Calculated properties

We ran PBEsol on cubic potassium sodium chromium hydride (K2NaCrH6) (space group Fm-3m, #225) and found that its CBM effective mass is 0.69 m0.